Simulation summary

Crystal; Space group; Functional; Result
C₁₅H₁₆N₂; P-1, No. 2; r2SCAN + SOC; "valence-band spin splitting Δv 0.00 meV; α (VB spin splitting) 0.00 eV Å; energy separation of the spin-split conduction bands 0.00 meV; conduction-band spin-splitting coefficient α 0.00 eV Å"
BaH₂I; Fmmm, No. 69; r2SCAN + SOC; "valence-band spin splitting Δv 0.00 meV; α (VB spin splitting) 0.00 eV Å; energy separation of the spin-split conduction bands 0.00 meV; conduction-band spin-splitting coefficient α 0.00 eV Å"
C₁₁H₁₈O₃S₂; C2, No. 5; r2SCAN + SOC; "valence-band spin splitting Δv 0.00 meV; energy separation of the spin-split conduction bands 0.00 meV"
Na₄PbSi₂Te₆; C2, No. 5; r2SCAN + SOC; "valence-band spin splitting Δv 120 meV; energy separation of the spin-split conduction bands 200 meV"
Sr₂TaO₃N; Cmcm, No. 63; r2SCAN + SOC; "valence-band spin splitting Δv 0.00 meV; α (VB spin splitting) 0.00 eV Å; energy separation of the spin-split conduction bands 0.00 meV; conduction-band spin-splitting coefficient α 0.00 eV Å"
FrLi2As; Pmmn; r2SCAN + SOC; "valence-band spin splitting Δv 0.00 meV; α (VB spin splitting) 0.00 eV Å; energy separation of the spin-split conduction bands 0.00 meV; conduction-band spin-splitting coefficient α 0.00 eV Å"
K₅Br₄F; I4/mmm, No. 139; r2SCAN + SOC; "valence-band spin splitting Δv 0.00 meV; α (VB spin splitting) 0.00 eV Å; energy separation of the spin-split conduction bands 0.00 meV; conduction-band spin-splitting coefficient α 0.00 eV Å"
Ba₂GaNbO₆; R-3m, No. 166; r2SCAN + SOC; "valence-band spin splitting Δv 0.00 meV; α (VB spin splitting) 0.00 eV Å; energy separation of the spin-split conduction bands 0.00 meV; conduction-band spin-splitting coefficient α 0.00 eV Å"
Ca₃PbH₂; Cmcm, No. 63; r2SCAN + SOC; "valence-band spin splitting Δv 0.00 meV; α (VB spin splitting) 0.00 eV Å; energy separation of the spin-split conduction bands 0.00 meV; conduction-band spin-splitting coefficient α 0.00 eV Å"
Sr₂Sb₂Se₅; Ima2, No. 46; r2SCAN + SOC; "valence-band spin splitting Δv 64 meV; α (VB spin splitting) 2.0 eV Å; energy separation of the spin-split conduction bands 87 meV; conduction-band spin-splitting coefficient α 2.1 eV Å"
CsBr2; I4/mmm; r2SCAN + SOC; "valence-band spin splitting Δv 0.00 meV; α (VB spin splitting) 0.00 eV Å; energy separation of the spin-split conduction bands 0.00 meV; conduction-band spin-splitting coefficient α 0.00 eV Å"
TlGeAsO4; P21/m; r2SCAN + SOC; "valence-band spin splitting Δv 0.00 meV; α (VB spin splitting) 0.00 eV Å; energy separation of the spin-split conduction bands 0.00 meV; conduction-band spin-splitting coefficient α 0.00 eV Å"
Rb₂SnSe₂S; P-1, No. 2; r2SCAN + SOC; "valence-band spin splitting Δv 0.00 meV; α (VB spin splitting) 0.00 eV Å; energy separation of the spin-split conduction bands 0.00 meV; conduction-band spin-splitting coefficient α 0.00 eV Å"
C14H15ClO2S; P-1; r2SCAN + SOC; "valence-band spin splitting Δv 0.00 meV; α (VB spin splitting) 0.00 eV Å; energy separation of the spin-split conduction bands 0.00 meV; conduction-band spin-splitting coefficient α 0.00 eV Å"
C₉H₁₈B₁₀; P-1, No. 2; r2SCAN + SOC; "valence-band spin splitting Δv 0.00 meV; α (VB spin splitting) 0.00 eV Å; energy separation of the spin-split conduction bands 0.00 meV; conduction-band spin-splitting coefficient α 0.00 eV Å"
MgF₂ (magnesium fluoride); I4₁/amd, No. 141; r2SCAN + SOC; "valence-band spin splitting Δv 0.00 meV; α (VB spin splitting) 0.00 eV Å; energy separation of the spin-split conduction bands 0.00 meV; conduction-band spin-splitting coefficient α 0.00 eV Å"
Ra₂AsCl; R-3m, No. 166; r2SCAN + SOC; "valence-band spin splitting Δv 0.00 meV; α (VB spin splitting) 0.00 eV Å; energy separation of the spin-split conduction bands 0.00 meV; conduction-band spin-splitting coefficient α 0.00 eV Å"
LiHgPS₄; I-4, No. 82; r2SCAN + SOC; "valence-band spin splitting Δv 0.00 meV; α (VB spin splitting) 0.11 eV Å; energy separation of the spin-split conduction bands 0.00 meV"
HgGa₄As₄S; R3m, No. 160; r2SCAN + SOC; "valence-band spin splitting Δv 1 meV; α (VB spin splitting) 0.06 eV Å; energy separation of the spin-split conduction bands 0.00 meV; conduction-band spin-splitting coefficient α 0.31 eV Å"
Li2CoAlO4; C2/m; r2SCAN + SOC; "valence-band spin splitting Δv 0.00 meV; α (VB spin splitting) 0.00 eV Å; energy separation of the spin-split conduction bands 0.00 meV; conduction-band spin-splitting coefficient α 0.00 eV Å"
K₄V₂S₇; C2/m, No. 12; r2SCAN + SOC; "valence-band spin splitting Δv 0.00 meV; α (VB spin splitting) 0.00 eV Å; energy separation of the spin-split conduction bands 0.00 meV; conduction-band spin-splitting coefficient α 0.00 eV Å"
ZnZrF6; Fm-3m; r2SCAN + SOC; "valence-band spin splitting Δv 0.00 meV; α (VB spin splitting) 0.00 eV Å; conduction-band split-off energy 0.10 eV; energy separation of the spin-split conduction bands 0.00 meV; conduction-band spin-splitting coefficient α 0.00 eV Å"
Rb₂GeW₃O₁₂; C2, No. 5; r2SCAN + SOC; "valence-band spin splitting Δv 0.00 meV; energy separation of the spin-split conduction bands 180 meV"
CsCeF₅; P2₁/c, No. 14; r2SCAN + SOC; "valence-band spin splitting Δv 0.00 meV; α (VB spin splitting) 0.00 eV Å; energy separation of the spin-split conduction bands 0.00 meV; conduction-band spin-splitting coefficient α 0.00 eV Å"